Computed values

| crystal | symmetry | system | method | remark | result |
|---|---|---|---|---|---|
| α-GaN | - | Ge_N, net magnetization 1 μB (q = 0), 0 μB (q = -1) | r2SCAN | such energies were too low in their lab check | vertical transition energy for radiative electron capture, initial charge state 0 0.51 eV; E_opt (vertical), electron photoionization to the conduction band from charge -1 1.46 eV; vertical PL energy, valence band hole captured by the defect at q = -1 0.91 eV; vertical optical ionization energy, hole to the valence band, initial charge state 0 1.86 eV |
| gas-phase reaction MoOBr3 + H2 → Mo(O)HBr2 + HBr | - | - | PBE0-D3(BJ) | not checked against measurements | one-step activation enthalpy at 298 K relative to the separated reactants 99.9 kJ mol⁻¹; activation entropy ΔS‡ at 298 K and 1 bar, elementary step, referenced to the isolated reactants -111 J/(mol K) |
| gaseous SnF2(NH2) | - | name: amidodifluorotin | ωB97M-V//ωB97X-D3(BJ) | - | anion energy change on optimisation from the neutral molecule's geometry -0.62 eV |
| wurtzite Al0.67Sc0.33N doped with Hf (18.8% of cation sites), charge-compensated by cation vacancies (6.25% of cation sites) | - | σ = 0, single SQS configuration, Al20Sc16Hf9N48 | r2SCAN | the same calculation in r2SCAN+rVV10 missed its lab check | thickness-mode electromechanical coupling coefficient kt² 40.2 % |
| polar Pca2₁ ZrO2 containing La on 6.25% of cation sites together with compensating O-site vacancies on 1.56% of O sites | - | (001) film, equibiaxial strain +3%, one SQS realization, cell contents Zr30La2O63 | r2SCAN+rVV10 | not checked against measurements | calculated band gap (counting any defect levels) 3.78 eV |
| bare RuAl(110) | - | surface Ru atom (bonded to H, 6 Al and 4 Ru, and to Si of the adsorbate; 0.1 Å above the adsorbate-free surface's top heavy atom) beside reacted SiH2 (split into SiH (on Ru) and H (on Ru)), coverage 1.00 per nm² | r2SCAN ΔSCF on r2SCAN+rVV10 geometries | its lab check passed, but had no case like this; its calibration, in a metal, may not carry over; other products may be lower | Ru 3d5/2 XPS peak position on a Fermi-referenced binding-energy scale calibrated with one measured line 279.06 eV |
| wurtzite GaN doped with Ge (18.8% of cation sites), charge-compensated by cation vacancies (6.25% of cation sites) | - | no applied stress, one quasirandom Ga36Ge9N48 supercell, single-domain homogeneous reversal by way of the h-BN-type structure | r2SCAN+rVV10 | this method missed its lab check; real films switch at far lower fields | intrinsic coercive field for forward switching, from the steepest slope of the energy path 38.2 MV/cm; ideal coercive field from the steepest point of the switching energy profile, backward 38.2 MV/cm |
| polar orthorhombic (Pca21) Hf0.5Zr0.5O2 with Co on 6.25% of the cation sites and compensating vacancies on 3.12% of the O sites | - | stress-free, one quasi-random Hf15Zr15Co2O62 cell, uniform polarization reversal with the polar and spacer layers swapping roles | r2SCAN | not checked against measurements | ferroelectric switching barrier 46.6 meV per formula unit; relative energy of the reversed state (initial state = 0, dopants not redistributed) 33.5 meV per formula unit; spontaneous polarisation along c, taken as half the switched charge 43.5 μC cm⁻² |
| amorphous InGaZnO4 | - | Zn atom (neighbours O at 1.97, 1.97, 1.97 and 1.99 Å; nearest metal Ga at 2.95 Å; 2.4 Å from the defect) at interstitial H (charge +1; as a hydroxyl; nearest metals Ga at 2.3 Å, Zn at 2.4 Å, Zn at 2.6 Å, In at 2.8 Å and In at 2.8 Å) | r2SCAN | such values missed their lab check; a learned potential made the glass; includes a lasting rearrangement of the glass | C_Q(⁶⁷Zn) 43.0 MHz; quadrupolar asymmetry 0.13 |
| non-crystalline In–Ga–Zn oxide with [In]:[Ga]:[Zn] = 5:1:6 | - | Zn atom (bonded to 5 O; 3.45 Å from the defect) at an O vacancy (charge +2; the missing O was bonded to 2 In and 2 Zn; nearest metals Zn at 2.0 Å, Zn at 2.4 Å, In at 2.4 Å, In at 2.7 Å and Zn at 3.0 Å) | LAK on r2SCAN geometries | such values missed their lab check; a learned potential made the glass | C_Q(⁶⁷Zn) -18.8 MHz |
| HfO2 | Pca21 | Br_O, lattice site of multiplicity 4 and Wyckoff letter a, bonded to 3 Hf and 1 O, bond lengths averaging 2.21 Å | r2SCAN | this charge state isn't settled | d_min(Br–Hf), q = -4 2.47 angstrom; off-center displacement of Br (charge state -4) 0.28 angstrom; d_min(Br–Hf), q = -5 2.45 angstrom; off-center displacement of Br (charge state -5) 0.23 angstrom |
| (101) surface of α-cristobalite SiO2 with a single-silanol density of 4.9 nm⁻² | - | etch step (*O)3SiBr + HF(g) + H2O(g) → (*O)3SiF + HBr(g) + H2O(g) (HF replacing Br, with H2O as the proton's relay), 1.63 nm² slab model | RPBE//r2SCAN+rVV10 | not checked against measurements | ΔE_ads of the co-adsorbed reactant pair (negative if favorable) -0.77 eV; reaction energy from separated reactants to separated products -0.65 eV; adsorbed product complex energy with respect to the isolated reactants -0.72 eV; E(both gaseous products desorbed) − E(both adsorbed) 0.07 eV |
| non-crystalline In–Ga–Zn oxide with [In]:[Ga]:[Zn] = 2:1:2 | - | In atom (bonded to 6 O; 3.63 Å from the defect) at interstitial H (charge -1; as H on metal; nearest metals Ga at 1.6 Å, Ga at 2.1 Å, Zn at 2.9 Å, Ga at 3.2 Å and Ga at 3.2 Å) | LAK on r2SCAN geometries | such values missed their lab check, which had only other elements; a learned potential made the glass; usually not the lowest form at this charge | QCC C_Q for In-115 -109 MHz |
| polar orthorhombic HfO2 whose cation sites are 6.25% La and 6.25% Gd, with 3.12% of the O sites vacant to compensate | - | σ = 0, single SQS configuration, Hf28La2Gd2O62 | r2SCAN+rVV10 | - | mean static dielectric constant at fixed strain 23.3; ε_11^S (static, a = long axis) 19.8; constant-strain static dielectric constant, b-axis component 23.5; clamped static relative permittivity along the polar axis c 26.4 |
| pristine (0001) facet of α-phase Al2O3 | - | O atom (bonded to H and C) of intact adsorbed EtCOOH, adsorption density 0.73 nm⁻² | r2SCAN ΔSCF on r2SCAN+rVV10 geometries | not checked against measurements; at best metastable, as a reacted form is lower; less sure, as electrons probably drifted into a level that the hole pulls down | core-level O 1s binding-energy shift (relative to O bonded to H and C in gaseous EtCOOH) 1.03 eV; final-state (screening) part of the O 1s shift (relative to O bonded to H and C in gaseous EtCOOH) -0.93 eV |
| the aqueous reaction H2O + Si(OH)2(CH2Cl)(OSiH3) → SiH3(OH) + Si(OH)3(CH2Cl) | - | undissociated molecules at 1 mol/L in pure water, no explicit solvent | LC-ωPBE-D3(BJ)/SMD//B3LYP-D4 | checked against only a few measurements | free-energy change ΔG from reactants to products at 25 °C 9.8 kJ mol⁻¹ |
| clean (010)-oriented NiSi surface (Pnma convention, b shorter than a and c) | - | surface Ni atom (bonded to 4 Si, and to O of the adsorbate; 0.1 Å above the adsorbate-free surface's top heavy atom) beside intact adsorbed EtCOOH, adsorption density 0.89 nm⁻² | r2SCAN ΔSCF on r2SCAN+rVV10 geometries | its lab check passed, but had no case like this; the thin slab distorts; the surface is metastable, as it has a lower form; at best metastable, as a reacted form is lower; a bond of the surface opens | binding energy offset of the nickel 2p3/2 photoemission peak from the substrate's own peak -0.91 eV; Ni 2p3/2 BE shift from the substrate line (initial-state part only) -0.78 eV; Ni 2p3/2 XPS shift due to final-state effects, measured from the substrate's own peak -0.13 eV |
| ZrO2:(Lu,Nb) in the polar Pca2₁ phase, on 3.12% and 3.12% of cation sites respectively | - | σ = 0, single SQS configuration, Zr30LuNbO64 | HSE06 | not checked against measurements | a-axis length 5.271 angstrom; unit-cell edge b 5.058 angstrom; c lattice parameter 5.085 angstrom |
| rutile SnO2 | P42/mnm | Ti on Sn's site, in its lowest form at each charge | HSE06 | not checked against measurements | ΔE_f (q = 0) at a hydrostatic volume change ΔV/V_0 = -1.5% -102 meV; ΔE_f (q = 0) at a hydrostatic volume change ΔV/V_0 = +1.5% 97 meV; formation energy at -2% (001) biaxial strain relative to the unstrained crystal, q = 0 -128 meV; formation energy at +2% (001) biaxial strain relative to the unstrained crystal, q = 0 97 meV; strain-induced shift in formation energy for charge state q = 0, uniaxial stress along [100], ε = -1% -12 meV; strain-induced shift in formation energy for charge state q = 0, uniaxial stress along [100], ε = +1% 12 meV |
| HfO2/SiO2/Si0.75Ge0.25(001) (channel strained to Si) | - | interstitial H (charge +1; 6.6 Å into the Si0.75Ge0.25 from the Si0.75Ge0.25/SiO2 interface at the channel's lower face; nearest its centre are H at 0.0 Å, Si at 1.6 Å and Si at 1.6 Å) in a stack | PBEsol on HSE06 geometries | atoms' shifts narrowly missed their lab check; one small model of the interface; the alloy is an ordered stand-in | defect-induced initial-state Ge 2p core-level shift for one atom 3.7 Å from the defect center 0.24 eV; defect-induced initial-state Si 2p core-level shift for one atom 3.7 Å from the defect center 0.25 eV; defect-induced ΔE_B(Si 2p) (initial state, averaged over 2 atoms 3.9 Å from the defect center) 0.24 eV; defect-induced initial-state Si 2p core-level shift for one atom 4.0 Å from the defect center 0.24 eV; defect-induced initial-state Ge 2p core-level shift for one atom 4.0 Å from the defect center 0.25 eV; defect-induced initial-state Ge 2p core-level shift for one atom 4.2 Å from the defect center 0.22 eV |
| non-crystalline In–Ga–Zn oxide with [In]:[Ga]:[Zn] = 3:1:2 | - | O atom (bonded to 2 In and 2 Zn; 3.42 Å from the defect) at an O vacancy holding one H (charge +1; as H on metal; the missing O was bonded to 4 In; nearest metals In at 2.0 Å, In at 2.3 Å, In at 2.4 Å, In at 2.4 Å and In at 3.4 Å) | HSE06 on r2SCAN geometries | such values missed their lab check; a learned potential made the glass; the structure isn't a minimum in HSE06; includes a lasting rearrangement of the glass | C_Q (e²qQ/h) of ¹⁷O 2.52 MHz |
| TiN(100) (clean surface) | - | reaction Mo(PhEt)2 → Mo(PhEt)* + PhEt* (Mo(PhEt)2 = bis(ethylbenzene)molybdenum) at a full inhibitor layer of ethanol (bound by EtOH → C2H5O* + ½ H2; 6.7 per nm²), slab cell with a surface area of 1.78 nm² | rev-vdW-DF2//r2SCAN+rVV10 | not checked against measurements; a structure isn't fully relaxed; a surface atom is drawn up, over an unknown barrier; from a constrained structure, not a true saddle; its electronic state is in doubt | activation barrier relative to the adsorbed state 8.61 eV |
| beta-Si3N4 | - | Ta_i, charge +1, spin 1, about S6 symmetry, nucleus: Si with 4 N at 1.72 to 1.76 Å, 3.48 Å from the atom with the most spin, mean of 6 alike | HSE06 | - | Voronoi spin population of the atom 0.005 electrons; s-projected spin magnetization within the atom's PAW sphere 0.001 electrons; site-projected net spin of p character (PAW sphere) 0.001 electrons |
| pair of neutral P and Ba atoms in vacuum | - | for the lowest-energy unrestricted determinant found | scalar-relativistic r2SCAN | - | total spin squared ⟨S²⟩ at an interatomic distance of 2 Å 0.76; total spin squared ⟨S²⟩ at an interatomic distance of 2.2 Å 0.76; total spin squared ⟨S²⟩ at an interatomic distance of 2.4 Å 0.76 |